DFT results

Formula & Space group & Functional & Result \\
\hline
SnIn$_{2}$Se & I$\bar{4}$2d & PET-OMAD-S (machine-learned potential) & G$_{VRH}$ 13.20 GPa; VRH-averaged elastic modulus E 35.61 GPa; elastic tensor component C$_{11}$ 49.50 GPa; elastic tensor component C$_{12}$ 35.21 GPa; elastic tensor component C$_{13}$ 33.09 GPa; elastic tensor component C$_{33}$ 51.27 GPa \\
ordered HfSe$_{2}$I$_{0.5}$Br$_{1.5}$ & P1 & rVV10 & G$_{VRH}$ 12.33 GPa; VRH-averaged elastic modulus E 31.65 GPa; max. Γ phonon freq. (computed cell) 288.8 cm-1; excess enthalpy over a mechanical mixture of C2/m HfSe$_{2}$I$_{2}$ and C2/m HfSe$_{2}$Br$_{2}$ 5.886 meV per atom; ν$_{VRH}$ 0.283 \\
LiNbRhGa & F-43m & r2SCAN & crystallographic density D$_{x}$ 7.966 g/cm^3; ⟨d$_{NN}$⟩ 2.642 Å; lattice constant a 6.102 Å; ⟨d⟩ from the Ga site to its 8 NNs 2.642 Å \\
CrB$_{4}$ & Immm & MVS & density of states within about 0.2 eV of the Fermi energy 0.102 states/eV per atom \\